Computed values

amorphous InGaZnO4 (cooled at 270 K/ps), In atom (with a share of the trapped electrons; neighbours O at 2.11, 2.19, 2.23 and 2.33 Å; nearest metal Ga at 2.85 Å; 2.25 Å from the defect) at an O vacancy (charge 0; the missing O was bonded to 2 In, 1 Ga and 1 Zn; nearest metals Ga at 1.5 Å, Zn at 2.2 Å, In at 2.3 Å, In at 2.8 Å and Ga at 3.3 Å) by r2SCAN ΔSCF (remark: not checked against measurements; a learned potential made the glass) → In 3d core-level binding energy shift relative to the In average in the defect-free film -0.23 eV